Gold at an interstitial site (Au_i) in orthorhombic IrSi [#62] was studied in RPBE on r2SCAN geometries (remark: not checked against measurements; it pushes an atom of Ir off its site), where its heat of solution of Au from bulk gold equals 2.52 eV. A C atom (in a molecule with no bond to the surface; bonded to 4 C; one of 2 alike) of intact adsorbed 2,2,6,6-tetramethyl-3,5-heptanedione (enol) on NH2- and NH-covered beta-phase Si3N4(0001) (6.0 and 6.0 per nm², respectively) (θ = 0.67 nm⁻²) was studied in PBEsol ΔSCF on r2SCAN+rVV10 geometries (remark: its lab check passed, but had no case like this), where its EB(C 1s) (adsorbate-free surface E_vac = 0, calibrated to one experimental line) equals 290.03 eV. The zinc-cadmium pair (Zn_Ga–Cd_Ga) in hexagonal GaN (charge 0, spin 1, about C1 symmetry, nucleus: Ga with 4 N at 1.94 to 1.95 Å, 4.77 Å from the atom with the most spin) was studied in r2SCAN on HSE06 geometries (remark: the isotropic part lacks core polarization; in a test radical the isotropic part was over 25% off the all-electron value), where its isotropic hyperfine parameter a(⁶⁹Ga) equals -29.7 MHz and its ⁶⁹Ga anisotropic hyperfine parameter b (A∥ = a + 2b) equals 0.50 MHz. Within HSE06, Ca on Al's site next to a vacancy of O in alpha-Al2O3 [R-3c] (charge 0, spin 1/2, about C1 symmetry, nucleus: O with 4 Al at 1.91 to 1.97 Å, 4.22 Å from the atom with the most spin) is found to have an isotropic ¹⁷O hyperfine constant A_iso of -27.2 MHz, an A_dip(¹⁷O) (A∥ = A_iso + 2A_dip) of -4.26 MHz, a ¹⁷O quadrupole coupling constant of 2.89 MHz, an electric field gradient asymmetry parameter of 0.31, an atomic spin population (Voronoi partitioning) of 0.033 electrons and a Ns↑ − Ns↓ in the atom's PAW sphere of 0.003 electrons. C bound to a monovacancy in cubic W [#223] (most stable of the nonequivalent W vacancy sites) was studied in RPBE on rescaled r2SCAN geometries (remark: not checked against measurements), where its log10 of the vacancy concentration per host atom required to trap 50% of the C at 100 °C equals -23.1, its log10 of the vacancy concentration per host atom required to trap 50% of the C at 400 °C equals -12.7 and its log10 of the vacancy concentration per host atom required to trap 50% of the C at 800 °C equals -8.0. Within r2SCAN+rVV10, a surface Hf atom (bonded to 6 O, and to Cl of the adsorbate; 1.3 Å below the adsorbate-free surface's top heavy atom; one of 4 alike) beside reacted GeCl4 (split into Cl3Ge (on Hf and O) and Cl (on Hf)) on bare, unpassivated (-111) surface of the monoclinic polymorph of HfO2 (θ = 0.76 nm⁻²) (remark: other products may be lower) is found to have a minimum Hf–O bond length of 2.05 angstrom, a largest bonded Hf–O distance of 2.20 angstrom and a surface–adsorbate Hf–Cl bond length of 2.59 angstrom. Al-terminated Ni2Al3(10-11) with an adlayer of Cl atoms (surface cell area 1.21 nm²) was studied in rev-vdW-DF2 (remark: the surface itself rearranges; at best metastable in rev-vdW-DF2; may be far too high, as forms that rebuild the surface were set aside), where its WF at 12.4 per nm² equals 5.53 eV and its average QTAIM (Bader) charge per adsorbate at 12.4 nm⁻² equals -0.82 e. A surface Rh atom (bonded to 9 Rh, and to C and Cr of the adsorbate; level with the adsorbate-free surface's top heavy atom; one of 3 alike) beside reacted Cr(CO)6 (split into C4CrO4 (on Rh) and 2 × CO (on Rh)) on Rh(111) (clean surface) (θ = 1.01 nm⁻²) was studied in r2SCAN+rVV10 (remark: other products may be lower), where its d_min(Rh–Rh) equals 2.61 angstrom, its d_max(Rh–Rh) equals 2.90 angstrom, its surface–adsorbate Rh–C bond length equals 2.08 angstrom and its surface–adsorbate Rh–Cr bond length equals 2.43 angstrom. Within r2SCAN+rVV10, tetragonal (P42/nmc) Hf0.5Zr0.5O2:Ga,F with Ga at a cation-site fraction of 3.12% and F at an anion-site fraction of 1.56% (zero pressure, one Zr16Hf15GaO63F SQS) is found to have an average dynamical charge of Ga, Born (transverse) of 3.28 e, an average dynamical charge of Hf, Born (transverse) of 5.28 e, an average dynamical charge of Zr, Born (transverse) of 5.37 e, an average dynamical charge of O, Born (transverse) of -2.65 e and an average dynamical charge of F, Born (transverse) of -1.62 e. An O atom (neighbours Ga at 1.84 Å (which has 3 O), In at 2.09 Å (5 O), In at 2.13 Å (6 O); 3.39 Å from the defect) at an O vacancy holding one H (charge -1; as H on metal; the missing O was bonded to 2 In and 2 Ga; nearest metals In at 1.9 Å, Ga at 1.9 Å, Ga at 2.1 Å, In at 2.6 Å and Ga at 3.5 Å) in amorphous In-Ga oxide (In:Ga = 2:1) was studied in LAK on r2SCAN geometries (remark: such values missed their lab check; a learned potential made the glass; metals trap two of the electrons, and in HSE06 such forms are almost never as stable as charge +1), where its ¹⁷O C_Q equals 3.98 MHz and its quadrupolar asymmetry parameter ηQ equals 0.06. Within rev-vdW-DF2, SiH3N(CH3)2 adsorbed on Co/Si-terminated CoSi(100) precovered with 0.6 iPr-dad per nm² (1.56 nm² cell, iPr-dad: 1,4-diisopropyl-1,4-diazabutadiene) (remark: this method missed its lab check on clean surfaces; it may split as it lands) is found to have a ΔE_ads (negative for stable adsorption) of -2.01 eV. rutile GeO2 (P42/mnm) containing 7.5×10²⁰ cm⁻³ substitutional Sb on Ge sites (2.08% site fraction) (periodic dopants in charge state q = 0, undoped lattice parameters from r2SCAN, w/o SOC) was studied in r2SCAN (remark: the same calculation in HSE06 missed its lab check), where its c-axis optical effective mass of the undoped host at the same electron density in the rigid-band approximation equals 0.357 m₀ and its optical effective mass perpendicular to the c axis (undoped host, rigid bands, same electron concentration) equals 0.447 m₀. cubic CuBe [#221] (under uniaxial tension along [111], all other stress components relaxed) was studied in RPBE (remark: past the first instability in r2SCAN), where its true stress in tension at 12.5% strain equals 19.9 GPa, its true stress in tension at 15% strain equals 21.5 GPa, its true stress in tension at 17.5% strain equals 22.5 GPa, its true stress in tension at 20% strain equals 23.0 GPa, its true stress in tension at 22.5% strain equals 23.3 GPa and its true stress in tension at 25% strain equals 23.3 GPa. The etch step *OH + *OH → *O + H2O(g) (H2O forming from OH and a neighbouring OH; once the site has reacted with 2 HCl) on clean (010) face of beta-Ga2O3 (1.37 nm² surface cell) was studied in rev-vdW-DF2//r2SCAN+rVV10 (remark: not checked against measurements; the initial surface may have a lower form; the surface is metastable, as it has a lower form), where its reaction energy E_rxn with the separated products as the final state equals 2.25 eV and its ΔEr with products still adsorbed equals 0.97 eV. the intermediate in the aqueous cleavage of the Si-N bond of Si(NH2)(OH)2-NH2 (a cluster model of silicon nitride) by HF2⁻ with NH4⁺ (3 further explicit waters, etchant at 1 mol/L, its parts already together, associative path; at this point: adduct) was studied in B3LYP-D4/C-PCM, where its length of the Si–N bond to the leaving group equals 1.977 angstrom, its d(Si–F) of the new bond equals 1.725 angstrom and its angle θ between the newly formed bond and the bond to the leaving group (LG) equals 178 °. Within r2SCAN, Ga on Al's site next to Y on Al's site in wurtzite AlN [P63mc] (charge 0) (remark: such values missed their lab check) is found to have an initial-state N 1s core-level binding energy shift relative to the pristine crystal for an atom 1.3 Å from the defect center of -0.11 eV, an initial-state N 1s core-level binding energy shift relative to the pristine crystal for an atom 2.2 Å from the defect center of -0.50 eV, a ΔEB(N 1s) relative to the perfect crystal (initial state, mean of 2 atoms 2.5 Å from the defect centre) of 0.26 eV, a ΔEB(N 1s) relative to the perfect crystal (initial state, mean of 2 atoms 3.3 Å from the defect centre) of -0.50 eV, an initial-state N 1s core-level binding energy shift relative to the pristine crystal for an atom 3.4 Å from the defect center of 0.13 eV and an initial-state N 1s core-level binding energy shift relative to the pristine crystal for an atom 4.3 Å from the defect center of 0.44 eV. Within HSE06-D3(BJ)//r2SCAN+rVV10, the reaction O-SiMe3* + Ti(OiPr)4 → O-Ti(OiPr)3* + SiMe3(OiPr) (inhibitor's displacement; following O-H* + SiMe3(NMe2) → O-SiMe3* + HNMe2; the grafted Si is bonded to one O of the surface) on hydroxylated α-cristobalite SiO2(101) with 4.9 single silanols per nm² (1.63 nm² surface cell) (remark: not checked against measurements) is found to have a pre-reaction adsorption energy, negative when bound of -1.53 eV, an energy of reaction between isolated reactants and isolated products of -0.52 eV, an overall reaction energy at the best site found, separated reactants to separated products of -0.73 eV, a reaction energy from separated reactants to adsorbed products, before desorption of -0.88 eV and a desorption energy of the gaseous product of 0.37 eV. The nitrogen-lanthanum pair (N_O–La_Hf) in zircon-type HfSiO4 (ground-state structure at each charge state q) was studied in HSE06 (remark: the supercell may bias an open shell's anisotropy; not checked against measurements), where its minimum principal component of the elastic dipole tensor for q = 0 (positive = expansive) equals 26.2 eV, its intermediate eigenvalue of the elastic dipole tensor in charge state 0 (positive for lattice expansion) equals 28.1 eV and its largest principal value of the elastic dipole tensor in charge state 0 (positive for lattice expansion) equals 32.5 eV. Within r2SCAN+rVV10, a neutral Bi atom on Si's site in hydrogen-passivated silicon (001) 2×1 surface at −1.5% strain parallel to the surface (2.29 nm² surface cell) (remark: the dopant has lost some of that site's bonds) is found to have an average Bi–host bond length in the topmost atomic layer of 2.67 angstrom. Within harmonic transition-state theory on rev-vdW-DF2, the dissociation Si3H8* → SiH3SiH2SiH2* + H* on the mixed Ni/Si-terminated NiSi(111) surface precovered with 1.9 dmap per nm² (1.54 nm² cell, dmap: 1-dimethylamino-2-propoxide) (remark: this method missed its lab check on clean surfaces' barriers; an adsorbed state may be short-lived; it may split as it lands; the layer has a lower arrangement that the search missed; getting through the layer probably has a higher barrier; no saddle, as the path falls straight to the products) is found to have a log10 of the rate constant of the forward reaction in s⁻¹ at 200 °C of 10.8, a log10 of the rate constant of the forward reaction in s⁻¹ at 300 °C of 10.9 and a log10 of the rate constant of the forward reaction in s⁻¹ at 400 °C of 11.0. Off-center N on Si's site in Pt2Si [I4/mmm] was studied in r2SCAN (remark: not checked against measurements; only metastable, as the same atoms are lower as a pair), where its relative formation energy of N (most stable site = 0) under extreme Pt-rich conditions, at which a native defect forms at no energy cost equals 0.55 eV. a single Zr adatom at a densely packed step edge of Nb(110) was studied in transition-state theory on RPBE with PBEsol's prefactor (remark: the same calculation in r2SCAN+rVV10 missed its lab check on barriers; the slab's magnetism may be an artefact; the prefactor is assumed, and may be tenfold off), where its step-down rate per path via exchange with a step-edge atom at 25 °C equals 2200 s⁻¹, its step-down rate per path via exchange with a step-edge atom at 100 °C equals 140000 s⁻¹, its step-down rate per path via exchange with a step-edge atom at 250 °C equals 1.6e+07 s⁻¹ and its step-down rate per path via exchange with a step-edge atom at 400 °C equals 2.2e+08 s⁻¹. Within r2SCAN-D4//ωB97X-D3(BJ) (ωB97X-V for some structures), the gas-phase reaction MoO2Br2 + Si(NH2)4 → MoO2(NH2)Br + SiBr(NH2)3 (second reactant: a molecular model of an amino group; surface modeled: silicon nitride) (remark: not checked against measurements; the saddle lies below the separated products; another of the model's groups binds in the highest saddle, which may lie too low; a lower saddle may exist) is found to have an activation enthalpy at 298 K relative to the separated reactants on the singlet surface of -0.9 kJ mol⁻¹. Within r2SCAN, an O atom (bonded to 1 Ga and 3 Zn; 3.08 Å from the defect) at interstitial H (charge +1; as a hydroxyl; nearest metals Zn at 2.5 Å, Zn at 2.5 Å, Zn at 2.5 Å, Zn at 2.8 Å and Zn at 2.8 Å) in amorphous ternary oxide containing gallium and zinc in a mole ratio of 1 to 2 (remark: not checked against measurements; a learned potential made the glass; without the cell's charged background, about 0.2 eV higher per unit of positive charge; with the core hole its sign may differ) is found to have an initial-state ΔBE(O 1s) vs. the O mean in the defect-free film of 0.61 eV and an initial-state O 1s core-level binding energy shift relative to the same atom in the defect-free structure of 0.31 eV. Within PBEsol ΔSCF on r2SCAN+rVV10 geometries, a C atom (in C12H33HfN4; bonded to 2 H, N and C; one of 4 alike) of reacted Hf(NEtMe)4 (turned into C12H33HfN4 (with H from the slab, on Ga and O)) on amorphous InGaZnO4 with 6.9 OH per nm² (coverage 0.43 per nm²) (remark: not checked against measurements; one small patch, and a learned potential made the glass; the surface is metastable, as it has a lower form; other products may be lower) is found to have a carbon 1s core-electron binding energy shift (ΔCEBE) from C bonded to 2 H, N and C in gaseous tetrakis(ethylmethylamino)hafnium of -0.53 eV. one F atom on free-standing monolayer h-BN with an O-substituted single B vacancy (its 3 rim atoms replaced by O) (at the TS for diffusion through the layer) was studied in HSE06-D3(BJ) on r2SCAN+rVV10 geometries (remark: bonds of the sheet break open), where its total magnetic moment equals 1 μB and its computed band gap at Γ for a periodic sheet of 71 atoms equals 2.49 eV. Within RPBE//rev-vdW-DF2, the dissociation of adsorbed Al(CH3)3 into adsorbed Al(CH3)2 and CH3 on Al-terminated Al3Ta(110) with 7.2 preadsorbed Br atoms per nm² (surface cell area 1.4 nm²) (remark: the layer has a lower arrangement that the search missed; the surface itself rearranges; counts from the reactant's rearranged layer; may include a further rebuilding of the surface; it binds differently on the clean surface; the clean surface's value is doubtful) is found to have a TS energy shift, covered minus clean surface, gas-referenced of 0.82 eV. Within r2SCAN on HSE06 geometries, Mn on B's site in BN [F-43m] (charge -1, spin 5/2, about Td symmetry, nucleus: Mn with 4 N at 1.86 Å, part of the defect and with the most spin) (remark: transition-metal guests' couplings missed their lab check; the orbital term is left out, and may be large) is found to have an isotropic part of the manganese-55 hyperfine interaction of -55.2 MHz and a dipolar part T of the ⁵⁵Mn hyperfine interaction (A∥ = a_iso + 2T) of 0.00 MHz. Within transition-state theory with Eckart tunneling on ωB97M-V//ωB97X-D3(BJ), GeCl4 + H2O2 → GeCl3OOH + HCl (gas-phase protonolysis) (remark: this method missed its lab check on rates) is found to have a log10 k at 100 °C (high-pressure limit, k in cm³ molecule⁻¹ s⁻¹) of -27.1, a log10 k at 200 °C (high-pressure limit, k in cm³ molecule⁻¹ s⁻¹) of -24.2, a log10 k at 300 °C (high-pressure limit, k in cm³ molecule⁻¹ s⁻¹) of -22.3 and a log10 k at 400 °C (high-pressure limit, k in cm³ molecule⁻¹ s⁻¹) of -21.0. An O atom (of a hydroxyl; neighbours In at 2.16 Å (which has 6 O), In at 2.19 Å (6 O), In at 2.40 Å (4 O); H at 0.970 Å; 0.97 Å from the defect) at interstitial H (charge -1; as a hydroxyl; nearest metals In at 2.5 Å, In at 2.5 Å, In at 2.6 Å, In at 2.8 Å and Ga at 3.0 Å) in amorphous ternary oxide containing indium and gallium in a mole ratio of 1 to 1 was studied in r2SCAN (remark: not checked against measurements; a learned potential made the glass; metals trap two of the electrons, and in HSE06 such forms are almost never as stable as charge +1; includes a lasting rearrangement of the glass; without the cell's charged background, about 0.2 eV higher per unit of positive charge; with the core hole its sign may differ), where its initial-state ΔBE(O 1s) vs. the O mean in the defect-free film equals 1.09 eV and its initial-state O 1s core-level binding energy shift relative to the same atom in the defect-free structure equals 1.45 eV. hexagonal InN [#186] (wurtzite phase, under pure shear stress on the (0001) plane in the [1-100] direction) was studied in r2SCAN, where its stiffness of the softest long-wavelength acoustic mode at a shear strain of 28% equals 12.5 GPa. The reaction MoO2Cl* → MoO2* + Cl* (further dissociation; following MoO2Cl2 → MoO2Cl* + Cl*; the grafted Mo is bonded to one Si of the surface) on bare Si(100), with buckled dimers (p(2×2)) (1.18 nm² surface cell) was studied in r2SCAN+rVV10 (remark: its electronic state is in doubt; other bonds change too; the saddle covers only part of the step), where its zero point energy correction to the activation barrier from the path's start equals -0.02 eV.